Calculated properties

GAM predicts that TiNb4Pt3 [Cmmm] has a density of states within about 0.2 eV of the Fermi energy of 0.972 states/eV per atom.

LDA gives YAu2SnAl [P4/nmm] (remark: doubtful: it includes the strain energy of another functional's geometry) a formation energy per atom of -0.7 eV/atom.